intermediate of the gas-phase ligand exchange Rh(acac)(cod) + SiCl4 → Rh(cod)Cl + SiCl3OC(CH3)(CHC(CH3)(O)), singlet, with both the old and the new bonds; acac: acetylacetonate, cod: 1,5-cyclooctadiene
functional: ωB97X-D3(BJ)
d(Si–O) for the bond formed by the reaction: 1.68 Å
Mayer bond order for the silicon–oxygen bond established in the course of the reaction: 0.99

Co diffusion along the Σ27 (115)[1-10] symmetric tilt grain boundary in fcc Cu
functional: DFT (PBEsol)
remark: the same calculation in r2SCAN missed its lab check
segregation energy relative to the most stable site in bulk Cu (negative = favourable): 0.05 eV

isolated slab of 6 cation layers cleaved from bulk rutile TiO₂ (P42/mnm) along the (110) plane, 2×1, no adsorbates, 2 La_Ti + 1 V_O / 38 Å², dopants in the outermost cation layer
functional: r2SCAN+rVV10
remark: not checked against measurements
mean Δ bond vector, doped vs undoped, in cation layer 1 from the dopant-side face: 1.31 Å
mean Δ bond vector, doped vs undoped, in cation layer 2 from the dopant-side face: 0.27 Å
mean Δ bond vector, doped vs undoped, in cation layer 3 from the dopant-side face: 0.07 Å
mean Δ bond vector, doped vs undoped, in cation layer 4 from the dopant-side face: 0.03 Å
mean Δ bond vector, doped vs undoped, in cation layer 5 from the dopant-side face: 0.02 Å
mean Δ bond vector, doped vs undoped, in cation layer 6 from the dopant-side face: 0.01 Å

rhombohedral AlF₃, rhenium substitutional on aluminum
functional: DD-RSH-CAM
remark: this charge state isn't settled
shortest Re–F bond length, q = +4: 1.74 Å
displacement of Re from the lattice site in charge state +4: 0.00 Å
shortest Re–F bond length, q = +3: 1.76 Å
displacement of Re from the lattice site in charge state +3: 0.00 Å
shortest Re–F bond length, q = +2: 1.84 Å
displacement of Re from the lattice site in charge state +2: 0.00 Å

ZrHfO₄ (Pc), silver substitutional on hafnium, polar orthorhombic phase, Hf and Zr in alternate (001) planes, charge +1, spin 1, about C1 symmetry, nucleus: O with 2 Hf at 2.09 to 2.13 Å, 1 O at 2.19 Å and 1 Zr at 2.20 Å, 6.3 Å from the atom with the most spin
functional: HSE06 hybrid DFT
remark: a lower, rearranged state exists
¹⁷O isotropic hyperfine coupling constant: -27.8 MHz
axial component of the ¹⁷O hyperfine tensor, (A∥ − A_iso)/2: -29.1 MHz
¹⁷O quadrupole coupling constant: -4.93 MHz
EFG asymmetry parameter η: 0.13
N↑ − N↓ in the atom's Voronoi cell: 0.355 electrons
integrated s spin density inside the atomic PAW sphere: 0.009 electrons

theta-Al₂O₃, vacant aluminum site complexed with interstitial hydrogen, charge 0, spin 1, on the Al site with 4 O at a mean 1.77 Å, about C1 symmetry, nucleus: Al with 4 O at 1.75 to 1.80 Å, 3.4 Å from the atom with the most spin
functional: HSE06 hybrid DFT
remark: the isotropic part lacks core polarization
smallest-magnitude principal value of the ²⁷Al hyperfine tensor: -7.32 MHz
²⁷Al principal hyperfine constant Aii (middle in magnitude): -7.95 MHz
largest-magnitude principal component of A(²⁷Al): -8.61 MHz

diffusion of oxygen along the Σ3 (111)[1-10] symmetrical tilt grain boundary in body-centered cubic molybdenum
functional: r2SCAN meta-GGA
remark: this method missed its lab check
segregation energy relative to the most stable site in bulk Mo (negative = favourable): -2.66 eV

insertion SiH₃N(CH₃)₂(g) + GeH₂(g) → CH₃N(CH₃)SiH₂GeH₃(g)
functional: transition-state theory with Eckart tunneling on PW6B95-D3(BJ)//ωB97X-D3(BJ)
remark: the same calculation in ωB97M-V missed its lab check on rates; part of the path wasn't followed, so the barrier may be higher; overstated, as the saddle lies below the reactants; may be far slower at low pressure
log10(k∞/cm³ molecule⁻¹ s⁻¹) at 100 °C: -9.4
log10(k∞/cm³ molecule⁻¹ s⁻¹) at 200 °C: -9.4
log10(k∞/cm³ molecule⁻¹ s⁻¹) at 300 °C: -9.5
log10(k∞/cm³ molecule⁻¹ s⁻¹) at 400 °C: -9.8

atomic N adsorbed on GaN(10-10), with one NH2 on each top Ga and one H on each top N, areal density of adsorbates: 1.01 nm⁻²
functional: r2SCAN+rVV10
remark: at best metastable, as a reacted form is lower in r2SCAN+rVV10
net QTAIM charge of the adsorbate: -0.55 e
vacuum energy level shift on adsorption: 0.25 eV
unsigned net spin moment of the adsorbate by Hirshfeld population analysis: 0.77 μB

bare (0001) surface of hexagonal La₂O₃, etch step COF2(g) → COF (on 1 La and 1 O) + F (on 3 La), with the surface's La-O formed (COF2 breaking its C-F bond), simulation cell of 1.20 nm²
functional: r2SCAN+rVV10
remark: not checked against measurements
ΔE (separated reactants → product): -2.67 eV

Si self-diffusion along the Σ5 (310)[001] symmetric tilt grain boundary in diamond-cubic Si, charge 0
functional: DD-PBE0
remark: not checked against measurements; not relaxed in its magnetic state; a lower path may exist
activation energy difference relative to bulk diffusion, along the easiest direction: -1.08 eV

beta-Ga₂O₃ (C2/m), carbon substitutional on oxygen complexed with a magnesium substitutional on gallium, charge +2, spin 1/2, on the O site with 3 Ga at a mean 1.91 Å and the Ga site with 6 O at a mean 2.00 Å, about C1 symmetry, nucleus: Ga with 5 O at 1.88 to 2.05 Å, 2.49 Å from the atom with the most spin
functional: HSE06 hybrid DFT
remark: the isotropic part lacks core polarization
⁶⁹Ga A-tensor eigenvalue of least magnitude: -21.9 MHz
⁶⁹Ga principal hyperfine coupling constant (second largest in magnitude): -40.7 MHz
⁶⁹Ga principal hyperfine coupling constant (largest in magnitude): -43.2 MHz